Relaxed structures from a DFT study of the gas-phase protolysis RuCl4 + N2H4 → Ru(NH2NH)Cl3 + HCl

They can include metastable forms and fragments. Learned potentials proposed many of the starting structures.

A free molecule (3 Cl, 3 H, 2 N and 1 Ru atoms, triplet), relaxed in ωB97X-D3(BJ):
9
pbc="F F F"
Ru -0.675 -0.31 0.586
Cl -2.139 -1.603 1.633
Cl 1.14 -1.129 1.672
Cl -2.244 1.172 -0.089
N 0.27 -0.371 -1.097
H 1.02 -1.06 -1.065
N 0.689 0.804 -0.523
H 1.636 0.862 -0.16
H 0.302 1.635 -0.958

A free molecule (3 Cl, 3 H, 2 N and 1 Ru atoms, singlet), relaxed in ωB97X-D3(BJ):
9
pbc="F F F"
Ru -0.651 -0.415 0.493
Cl -2.018 -1.994 1.271
Cl 0.851 -0.498 2.117
Cl -2.023 1.322 0.469
N 0.221 -0.411 -1.217
H 0.97 -1.105 -1.271
N 0.682 0.739 -0.595
H 1.64 0.764 -0.264
H 0.328 1.597 -1.003

A free molecule (3 Cl, 3 H, 2 N and 1 Ru atoms, quintet), relaxed in ωB97X-D3(BJ):
9
pbc="F F F"
Ru -0.566 0.002 1.265
Cl -1.098 2.179 1.316
Cl -0.355 -2.165 0.633
Cl -1.041 -0.442 3.381
N 0.414 0.509 -0.527
H 0.454 1.483 -0.807
N 0.763 -0.309 -1.5
H 0.832 0.034 -2.447
H 0.597 -1.292 -1.313

The reactants' complex (4 Cl, 4 H, 2 N and 1 Ru atoms, singlet), relaxed in ωB97X-D3(BJ):
11
pbc="F F F"
Ru 0.577 -0.808 -0.825
Cl -0.865 0.292 -2.066
Cl -0.13 -2.105 0.802
Cl 1.076 -2.417 -2.295
Cl 2.578 0.058 -0.613
N 0.124 0.744 0.59
H 0.409 1.634 0.187
H 0.722 0.614 1.404
N -1.215 0.924 1.084
H -1.481 0.023 1.476
H -1.795 1.043 0.257
